PBE+D3(BJ) predicts that an isolated sheet of MnBi2Te4 (two layers, turned 180°, Te over Te) has a largest on-site spin moment of 4.059 μ_B and a bilayer binding energy of 0.237 J/m². PBE+D3(BJ) predicts that an isolated sheet of VTeSe (two layers, parallel, Se over Te) has a largest on-site spin moment of 0.899 μ_B and a bilayer binding energy of 0.384 J/m².